Calculated properties

- Dy2O3 in Ia-3, H on O's site: DFT-HSE06 distance from the H atom to its nearest neighbour, Dy (charge +1) 2.33 Å, displacement of the H atom from the lattice site (charge +1) 0.02 Å, distance from the H atom to its nearest neighbour, Dy (charge -1) 2.28 Å, displacement of the H atom from the lattice site (charge -1) 2.31 Å